Simulation summary

At the BEEF-vdW level, orthorhombic Sr-Ir-In-Ga compound SrIrIn2Ga2 (Pmma) shows an electronic density of states near the Fermi level (within about 0.4 eV) of 0.295 states/eV per atom.

At the r2SCAN level, cubic Mn-Ni-Zn compound MnNi2Zn(110) (Fm-3m) (6.0 Å film) shows a surface energy per unit area of 1.96 J m-2.

According to BLYP+D3, a sheet of GaCl3 has an ionization potential (IP) of 7.63 eV.

At the LDA level, Ga replacing In in trigonal indium bismuth selenide (In2Bi2Se5) (P-3m1) (1 in 14) (remark: doubtful: it includes the strain energy of another functional's geometry) shows a substitutional energy of 0.30 eV.

According to r2SCAN, Mn replacing Cd (site 2 of 3) in monoclinic ordered Cd0.75Hg0.25S (Pm) (1 in 12) has a total spin moment per cell of 5 μB and a maximum local spin moment of 4.373 μB.

According to HSE06, Bi replacing Ti in rhombohedral scandium manganese titanium oxide (Sc2MnTiO6) (R3) (1 in 4) has a theoretical widest DOS gap near the Fermi level E_F of 2.005 eV, a theoretical electronic gap between occupied and empty levels of 1.451 eV, a total spin moment per cell of 19 μB and a maximum local spin moment of 4.307 μB.

According to PBEsol, Cu substituting for Pd (4-fold site) in La2Pd3AgP4 (C222) (1 in 9) has an electronic density of states near the Fermi level (within about 0.4 eV) of 0.324 states/eV per atom.

According to rVV10, monoclinic PbIn4Ge3Te4 (Pm) has a V/N of 34.5 Å3/atom.

At the EV93 level, P replacing O (site 6 of 6) in triclinic lutetium hafnium oxide (Lu4Hf3O12) (P-1) (1 in 24) shows a theoretical widest DOS gap near the Fermi level E_F of 2.240 eV and a theoretical electronic gap between occupied and empty levels of 0.852 eV.

According to PBEsol, monoclinic Pt4Hf2Mg2Sb3As (C2) has a theoretical bandgap energy of 0.00 eV.

At the r2SCAN level, Ga replacing Al (site 3 of 4) in trigonal Nb-Mo-Co-Al compound NbMoCoAl9 (P312) (1 in 27) shows a substitutional energy of 0.40 eV.

At the PBEsol level, Hf replacing Zr in tetragonal Zr-Fe-Pt compound Zr2FePt9 (P4/mmm) (1 in 4) (remark: not the ground state) shows an electronic density of states near the Fermi level (within about 0.4 eV) of 0.625 states/eV per atom, a spin polarisation of the electronic states near the Fermi level of -29.83 %, a total spin moment per cell of 9.713 μB and a maximum local spin moment of 3.471 μB.

At the r2SCAN level, the (10-10) facet of hexagonal yttrium aluminum telluride (Y6AlTe2) (P-62m) (21.3 Å film) shows a mean NN distance of 3.097 Å, a film thickness (nucleus to nucleus) of 19.45 Å and a minimum atomic pair distance r_min of 2.937 Å.

At the r2SCAN+SOC level, a neutral native Au interstitial in orthorhombic Sc-Rh-Au compound Sc5Rh2Au (Fmmm) (32-atom cell, from the pure elements) (remark: doubtful: it includes the strain energy of another functional's geometry) shows a formation enthalpy of 0.46 eV.

According to PBEsol, a thin (100)-oriented layer of niobium iron boride (NbFe4B2) (about 8 Å thick (on the ordered crystal's own axes), with Os for the outermost Fe) has an electronic density of states near the Fermi level (within about 0.2 eV) of 1.019 states/eV per atom.

At the PET-OMAD-S (machine-learned potential) level, La2YSbP (Pmc21) shows a formation enthalpy of -1.13 eV atom⁻¹.

At the PBEsol level, Zr replacing Mn in tetragonal Mn-Al compound MnAl (P4/mmm) (1 in 16) shows an a of 2.736 Å, a lattice constant c of 3.522 Å, an average distance from the impurity site to the 12 nearest atoms of 2.750 Å and a relative change in volume per atom of 3.484 %.

According to OFR2, tetragonal zinc indium tin arsenide (ZnIn2SnAs4) (I-42m) has a theoretical electronic gap between occupied and empty levels of 0.000 eV.

According to r2SCAN, a neutral H interstitial in Bi2WO6 (P42/mnm) (36-atom cell) has a total spin moment per cell of 1 μB.

At the MS-PBEl level, a neutral Mg antisite on the Th site in C15 ThMg2 (24-atom cell) shows an electronic density of states near the Fermi level (within about 0.4 eV) of 0.942 states/eV per atom.

At the HSE06 level, Ir replacing Co in tetragonal Ti-Co compound Ti4Co (I4/m) (1 in 5) shows a substitutional energy of -2.31 eV.

At the M06-HF level, monoclinic sodium silver arsenide (Na5AgAs2) (C2/m) shows a median photon energy hν for optical transitions of 7.776 eV.

According to PBEsol, the (110) surface of Ti3In (Fm-3m) (9.3 Å film) has a mean NN distance of 2.746 Å.

According to r2SCAN+SOC, the (001) surface of Fe3Co2 (I4/mmm) (7.0 Å film) has an E_vac − E_F of 3.90 eV.

At the BLYP level, Zn substituting for Ag in RbLiAg2Br4 (I222) (1 in 8) shows a theoretical widest DOS gap near the Fermi level E_F of 1.167 eV and a theoretical electronic gap between occupied and empty levels of 0.026 eV.

According to OFR2, Na replacing Cu in anti-ReO3 Cu3N (1 in 24) (remark: doubtful: it includes the strain energy of another functional's geometry) has a substitutional energy of -0.19 eV.

According to HSE06@PBE, the (10-10) facet of hexagonal lead cadmium selenide (PbCdSe2) (P6_3mc) (3.7 Å film) has a theoretical bandgap energy of 1.88 eV.

At the PBEsol level, monoclinic HgLi2HF6(100) (C2/m) (5.6 Å film) shows an E_vac − E_F of 7.75 eV.

According to r2SCAN, a neutral Mo-on-Ru antisite in Nb2MoRu (P4/mmm) (32-atom cell, from the pure elements) has a formation enthalpy of 0.33 eV.

According to HSE12, the (101) facet of tetragonal vanadium ruthenium germanide (VRu3Ge2) (P4/mmm) (8.5 Å film) has a magnetization M of 0.10 μB/atom.

According to PBEsol, a neutral Ti antisite on the Ta site in hexagonal titanium tantalum aluminum nitride (TiTaAlN) (P-6m2) (32-atom cell) has an electronic density of states near the Fermi level (within about 0.4 eV) of 0.422 states/eV per atom.

According to LDA, a neutral Ga antisite on the Sb site (site 3 of 3) in triclinic AlGa6As4Sb3 (P1) (28-atom cell, from the pure elements) (remark: doubtful: it includes the strain energy of another functional's geometry) has a formation enthalpy of 1.20 eV.